DFT results

At the DFT-r2SCAN level, PtSn2 on AlN(0001) shows a γ_int of 1.87 J m⁻².